Calculated properties

Formula; Space group; System; Theory; Remark; Result; expt.
TaSn2S3Te2Se; Cm; -; MS0; doubtful; density of electronic states g(E) within roughly 0.2 eV on either side of the Fermi level 0.326 states/eV per atom; -
Ti3Nb2C4; C2/m; -; GGA-PBEsol; -; density of electronic states g(E) within roughly 0.2 eV on either side of the Fermi level 0.351 states/eV per atom; -
VReFe4; F-43m; -; GGA-PBEsol; -; "density of electronic states g(E) within roughly 0.2 eV on either side of the Fermi level 1.339 states/eV per atom; spin polarization near the Fermi level 22.51 %; largest atomic spin magnetic moment 0.991 Bohr magnetons; magnetocrystalline anisotropy energy (positive for an easy axis) 0.000 meV/atom; magneto-crystalline anisotropy energy (MAE) per volume (positive values favour an easy axis) 0.000 MJ/m³; orbital moment m_orb of the most strongly magnetic element 0.032 Bohr magnetons"; -
Y2NiZn; P21/m; under uniaxial strain of +0.8% in the [001] direction; r²SCAN; -; "density of electronic states g(E) within roughly 0.2 eV on either side of the Fermi level 0.845 states/eV per atom; strain-induced change in total energy 0.088 meV/atom; applied uniaxial stress (σ > 0 for tension) 0.213 GPa"; -
Rh4CuAl3; R-3m; -; LAK; -; density of electronic states g(E) within roughly 0.2 eV on either side of the Fermi level 0.340 states/eV per atom; -
Y4Zn3In; R-3m; biaxially strained by +2% in the (11-20) plane, cell otherwise fixed; GGA-PBEsol; -; "density of electronic states g(E) within roughly 0.2 eV on either side of the Fermi level 0.929 states/eV per atom; strain-induced change in total energy 7.968 meV/atom; direction-averaged in-plane stress σip (positive for tension) 2.906 GPa"; -
ZrNbSe4; P2/m; -; HSE; -; density of electronic states g(E) within roughly 0.2 eV on either side of the Fermi level 0.289 states/eV per atom; -
Sc2SbSe; R-3m; (11-20) plane strained biaxially by -1.2%; GGA-PBEsol; -; "density of electronic states g(E) within roughly 0.2 eV on either side of the Fermi level 0.475 states/eV per atom; Fermi velocity averaged over the Fermi surface 4.916 10⁵ m/s; strain-induced change in total energy 3.079 meV/atom; direction-averaged in-plane stress σip (positive for tension) -1.906 GPa"; -
Ag3Cu4; I4/mmm; -; r²SCAN; -; density of electronic states g(E) within roughly 0.2 eV on either side of the Fermi level 0.291 states/eV per atom; -
Mg6AgGa2; P-62m; -; r²SCAN; -; density of electronic states g(E) within roughly 0.2 eV on either side of the Fermi level 0.345 states/eV per atom; -
fcc Fe; Fm-3m; under uniaxial strain of -1% in the [110] direction; GGA-PBEsol; -; "density of electronic states g(E) within roughly 0.2 eV on either side of the Fermi level 1.605 states/eV per atom; Fermi velocity averaged over the Fermi surface 3.788 10⁵ m/s; spin polarization near the Fermi level -7.86 %; largest atomic spin magnetic moment 0.374 Bohr magnetons; strain-induced change in total energy 1.723 meV/atom; applied uniaxial stress (σ > 0 for tension) -5.312 GPa"; unstrained Fe (γ (fcc), Fm-3m): ordered moment = 0.7 μB (for Fe, approximate, metastable γ-Fe at low temperature)
ZrPtSe4; P2/m; -; vdW-DF-C09; -; density of electronic states g(E) within roughly 0.2 eV on either side of the Fermi level 0.106 states/eV per atom; -
Mn5CuGe2; Amm2; under uniaxial strain of -3% in the [010] direction; GGA-PBEsol; -; "density of electronic states g(E) within roughly 0.2 eV on either side of the Fermi level 0.877 states/eV per atom; spin polarization near the Fermi level 34.36 %; largest atomic spin magnetic moment 1.893 Bohr magnetons; strain-induced change in total energy 8.330 meV/atom; applied uniaxial stress (σ > 0 for tension) -7.673 GPa"; -
Sc5Bi4Se; Immm; -; MS0; -; density of electronic states g(E) within roughly 0.2 eV on either side of the Fermi level 0.279 states/eV per atom; -
NbPt6Ga; P4/mmm; -; WC; -; density of electronic states g(E) within roughly 0.2 eV on either side of the Fermi level 0.321 states/eV per atom; -
La4GeAsTe2; P2/m; biaxially strained by +1% in the (010) plane, cell otherwise fixed; HSE; -; "density of electronic states g(E) within roughly 0.2 eV on either side of the Fermi level 0.290 states/eV per atom; strain-induced change in total energy 2.856 meV/atom; direction-averaged in-plane stress σip (positive for tension) 1.369 GPa"; -